DFT results

We ran PBEsol on TiTa3NbC5 (R3m) (-3% uniaxial deformation along [0001]) and found that its mean transverse strain is 0.814 %.
When ordered Li0.5Na0.5Cl0.5Br0.5 (R3m) (+3% (0001) biaxial strain) is calculated with PBE (remark: without LO-TO splitting), the highest zone-center phonon is 272 cm-1.
We ran PBE on ordered PbSe0.125Te0.875 (C2/m) (-1.6% uniaxial deformation along [010]) and found that its hole mass (harmonic mean over directions) is 0.129 m_e, its energy relative to the unstrained cell is 1.313 meV/atom and its uniaxial stress, positive in tension is -0.746 GPa.
We ran PBEsol on CdHgPBr (Pmm2) (external pressure of 8 GPa) and found that its electron effective mass is 0.20 m_e.
When VI2 (P-3m1) is calculated with LDA, the calculated band gap is 0.70 eV.
When rocksalt manganese(II) sulfide (-2.4% (001) biaxial strain) is calculated with PBE (remark: not the ground state), the density is 4.518 g/cm³, the mean distance to the nearest neighbour is 2.490 Å, the shortest distance from Mn to its first shell of neighbours is 2.490 Å, the longest distance from Mn to its first shell of neighbours is 2.579 Å and the strain normal to the (001) plane is 1.083 %. Experimentally, unstrained MnS (α, Fm-3m) has a density of 4.053 g/cm³ (299 K, synthetic, X-ray lattice constant).
When SrHf5 (P2/m) (+2.25% uniaxial deformation along [010], cell otherwise fixed) is calculated with r2SCAN, the density of states within about 0.2 eV of the Fermi level is 1.140 states/eV per atom, the energy relative to the unstrained cell is 5.100 meV/atom and the uniaxial stress, positive in tension is 3.011 GPa.
When ordered Mg0.5Zn0.5O (P4mm) is calculated with rev-vdW-DF2, the formation energy is -1.83 eV/atom.